Simulation summary

Y₃Mg₃PtAu₂ in P6̄2m, no. 189
functional: r2SCAN
(ρλ)_max (worst transport axis): 22.3 ×10⁻¹⁶ Ω m²

ScHf₃Ru₄ in Pmmm, no. 47
functional: r2SCAN
(ρλ)_max (worst transport axis): 21.3 ×10⁻¹⁶ Ω m²

Hf₂IrGe₂ in C2/m, no. 12
functional: r2SCAN
(ρλ)_max (worst transport axis): 38.8 ×10⁻¹⁶ Ω m²

MgFe₃Rh₄ in Pmmm, no. 47
functional: r2SCAN
(ρλ)_max (worst transport axis): 26.1 ×10⁻¹⁶ Ω m²
degree of spin polarization of the current: 80 %

SrSc(PO4)2 in C2/m
functional: r2SCAN
(ρλ)_max (worst transport axis): 167 ×10⁻¹⁶ Ω m²
degree of spin polarization of the current: -99 %

Sr2CuIO6 in I4/m
functional: r2SCAN
(ρλ)_max (worst transport axis): 159 ×10⁻¹⁶ Ω m²
degree of spin polarization of the current: 5 %

Sr₂Cu₃AuSb₄ in P4̄m2, no. 115
functional: r2SCAN
(ρλ)_max (worst transport axis): 56.6 ×10⁻¹⁶ Ω m²

CaZr₂Pt₂ in I4/mmm, no. 139
functional: r2SCAN
(ρλ)_max (worst transport axis): 27.7 ×10⁻¹⁶ Ω m²

Ti6CBi in R-3m
functional: r2SCAN
(ρλ)_max (worst transport axis): 31.7 ×10⁻¹⁶ Ω m²

Ba₂ZnIn₂ in C2/m, no. 12
functional: r2SCAN
(ρλ)_max (worst transport axis): 42.9 ×10⁻¹⁶ Ω m²

Co₃Ir in P6₃/mmc, no. 194
functional: r2SCAN
(ρλ)_max (worst transport axis): 10.4 ×10⁻¹⁶ Ω m²
degree of spin polarization of the current: 29 %

Y₆Pt₂Se₃S in C2/m, no. 12
functional: r2SCAN
(ρλ)_max (worst transport axis): 42.4 ×10⁻¹⁶ Ω m²

GaTi3VSe8 in R3m
functional: r2SCAN
(ρλ)_max (worst transport axis): 202 ×10⁻¹⁶ Ω m²
degree of spin polarization of the current: -100 %

Sc3Ir2PdSn3 in P-62m
functional: r2SCAN
(ρλ)_max (worst transport axis): 83.9 ×10⁻¹⁶ Ω m²

Ba₂Sr in Immm, no. 71
functional: r2SCAN
(ρλ)_max (worst transport axis): 55.0 ×10⁻¹⁶ Ω m²
degree of spin polarization of the current: 38 %

La₄Pt₃Cu in Pm, no. 6
functional: r2SCAN
(ρλ)_max (worst transport axis): 21.5 ×10⁻¹⁶ Ω m²

EuRhIn₂ in Cmcm, no. 63
functional: r2SCAN
(ρλ)_max (worst transport axis): 26.1 ×10⁻¹⁶ Ω m²
degree of spin polarization of the current: -29 %

Sc₃Zr₅ in Cmmm, no. 65
functional: r2SCAN
(ρλ)_max (worst transport axis): 15.1 ×10⁻¹⁶ Ω m²

RhAg₃Zn₄ in P4/mmm, no. 123
functional: r2SCAN
(ρλ)_max (worst transport axis): 14.8 ×10⁻¹⁶ Ω m²

Sc₄GeSe₂S in P2/m, no. 10
functional: r2SCAN
(ρλ)_max (worst transport axis): 25.2 ×10⁻¹⁶ Ω m²

Zr₂Ir₂Au in P4/mbm, no. 127
functional: r2SCAN
(ρλ)_max (worst transport axis): 20.3 ×10⁻¹⁶ Ω m²

Ti₂Ir₂GaAl in P6̄m2, no. 187
functional: r2SCAN
(ρλ)_max (worst transport axis): 16.5 ×10⁻¹⁶ Ω m²

Sc₂Co₃Al in P6₃/mmc, no. 194
functional: r2SCAN
(ρλ)_max (worst transport axis): 20.9 ×10⁻¹⁶ Ω m²
degree of spin polarization of the current: 20 %

Sc4CNS2 in P2/m
functional: r2SCAN
(ρλ)_max (worst transport axis): 23.0 ×10⁻¹⁶ Ω m²